{"compound": "ordered AlP0.25Sb0.75", "space_group": "Pmm2, orthorhombic", "system": "Si_P, +2% (001) epitaxial strain, dopant fraction 1/4", "method": "DFT-PBEsol", "ΔE_sub [eV]": 1.61}
{"compound": "GeFe2O4", "space_group": "I41/amd", "system": "Sb substituting for Ge, 1 in 4", "method": "MS2", "remark": "doubtful: it includes the strain energy of another functional's geometry", "ΔE_sub [eV]": 2.06}